When tris(dimethylamino)silane adsorbed on a full inhibitor layer of (dimethylamino)trimethylsilane (bound by SiMe3(NMe2) + H* → SiC3H9* + C2H7N; 0.7 per nm²) on methylated amorphous SiO2 (a model of SiOCH), with 2.8 Si-CH3 and 1.4 OH per nm² (1.45 nm² cell) is calculated with r2SCAN+rVV10 (remark: one patch of a glass that a learned potential made; the slab may have a lower form), the shortest distance from the molecule's N to an inhibitor's H is 2.49 angstrom, the height of the precursor Si atom above the topmost heavy atom of the undisturbed layer is -0.4 angstrom and the net QTAIM (Bader) charge of the adsorbed species is 0.03 e.